Computed values

[HSE06 on r2SCAN geometries] ZnSe (F-43m) with P on 6.25% of the Se sites (1.4×10²¹ cm⁻³), periodic array of neutral dopants, at the undoped r2SCAN lattice, no spin-orbit coupling (remark: this method missed its lab check): shift of the absorption edge to higher energy = 0.323 eV, hole effective mass from the plasma frequency = 0.669 m_e, unscreened Drude plasma energy = 1.68 eV
[LAK on r2SCAN geometries] P-4m2 phase of GaAlAs2 in which beryllium substitutes for 12.5% of the aluminum atoms (1.4×10²¹ dopants per cm³), neutral dopants arranged periodically in an ordered alloy, fixed undoped r2SCAN cell, without spin-orbit interaction (remark: the same calculation in HSE06 missed its lab check): ΔEBM (pristine host, rigid-band model, equal hole density) = 0.330 eV, rigid-band optical mass of the undoped host at the same hole density = 0.526 m_e, unscreened plasma energy of the undoped host in the rigid-band approximation at the same hole concentration = 1.89 eV
[TASK on r2SCAN geometries] CdTe (F-43m) at a substitutional As doping level of 9.0×10²⁰ cm⁻³ (Te-site dopant fraction x = 6.25%), periodic doping, neutral charge state, lattice vectors held at pristine r2SCAN+rVV10 values, SOC off (remark: the same calculation in HSE06 missed its lab check): shift of the absorption edge to higher energy = 0.227 eV, hole effective mass from the plasma frequency = 0.637 m_e, unscreened Drude plasma energy = 1.40 eV
[LAK on r2SCAN geometries] F-43m GaSb with [Sn_Ga] = 1.1×10²¹ cm⁻³ (6.25% of Ga sites), periodic doping, neutral charge state, lattice vectors held at pristine r2SCAN+rVV10 values, SOC off (remark: the same calculation in HSE06 missed its lab check): band-filling shift of the absorption edge for as many electrons in the rigid bands of the dopant-free host = 0.619 eV, rigid-band electron optical effective mass of the undoped host at equal carrier density = 0.212 m_e, unscreened ħω_p (undoped host, rigid bands, same electron concentration) = 2.68 eV
[HSE06 on r2SCAN geometries] InN (P63mc) with Si on 6.25% of the In sites (2.0×10²¹ cm⁻³), periodic array of neutral dopants, at the undoped r2SCAN lattice, no spin-orbit coupling (remark: this method missed its lab check): band-filling shift of the absorption edge for as many electrons in the rigid bands of the dopant-free host = 2.386 eV, rigid-band electron optical effective mass of the undoped host at equal carrier density = 0.522 m_e, unscreened ħω_p (undoped host, rigid bands, same electron concentration) = 2.30 eV
[HSE06 on r2SCAN geometries] GaAlAs2 (space group P-4m2) in which S replaces 3.12% of the As atoms (6.8×10²⁰ cm⁻³), neutral dopants arranged periodically in an ordered alloy, fixed undoped r2SCAN cell, without spin-orbit interaction (remark: this method missed its lab check): band-filling shift of the absorption edge for as many electrons in the rigid bands of the dopant-free host = 0.358 eV, rigid-band electron optical effective mass of the undoped host at equal carrier density = 0.325 m_e, unscreened ħω_p (undoped host, rigid bands, same electron concentration) = 1.70 eV
[TASK on r2SCAN+rVV10 geometries] γ-InSe (R3m) doped with P on 2% of the Se sites (3.4×10²⁰ cm⁻³), bulk layered crystal, periodic neutral dopants, site beside 3 In (lower half of its layer, along z), undoped r2SCAN+rVV10 lattice, site symmetry 3m, no SOC (remark: the same calculation in HSE06 missed its lab check; another form is close in energy, and other methods may prefer it): shift of the absorption edge to higher energy = 0.366 eV
[LAK on r2SCAN geometries] CdTe (F-43m) with P on 6.25% of the Te sites (9.0×10²⁰ cm⁻³), periodic array of neutral dopants, at the undoped r2SCAN+rVV10 lattice, no spin-orbit coupling (remark: the same calculation in HSE06 missed its lab check): ΔEBM (pristine host, rigid-band model, equal hole density) = 0.373 eV, rigid-band optical mass of the undoped host at the same hole density = 0.643 m_e, unscreened plasma energy of the undoped host in the rigid-band approximation at the same hole concentration = 1.39 eV